Computed values

## Ba3BiO (space group Pm-3m)
AM05 results
remark: doubtful
density of states within about 0.4 eV of the Fermi level: 0.634 states/eV per atom